Calculated properties

| Compound | Space group | Functional | Atomic volume [Å³/atom] |
|---|---|---|---|
| CuCa$_4$Se$_5$ | Immm, no. 71 | PBEsol | 23.7 |